We ran r2SCAN meta-GGA on neutral interstitial Ba in Ba$_{2}$MgB$_{2}$S$_{6}$ (space group C2/m) (vs. pure elements, 33 atoms/cell) (remark: doubtful: two programs disagree under PBEsol) and found that its formation energy E$_{f}$ is -0.62 eV. When a neutral vacancy on the Au sublattice (14-fold site) in Ca$_{4}$Au$_{3}$Sb (space group I4/mmm) (vs. pure elements, 32 atoms/cell) is calculated with HSE06 hybrid DFT (remark: doubtful: it includes the strain energy of another functional's geometry), the formation energy E$_{f}$ is 0.94 eV. When a neutral N interstitial in Sr3Cr2O8 (space group R-3m) (26-atom cell, from the pure elements) is calculated with r2SCAN meta-GGA, the formation energy E$_{f}$ is 6.90 eV. We ran SCAN+rVV10 on neutral interstitial Tl in NaTl$_{2}$MnCl$_{6}$ (space group I4/m) (vs. pure elements, 30 atoms/cell) (remark: doubtful: it includes the strain energy of another functional's geometry) and found that its formation energy E$_{f}$ is -0.35 eV.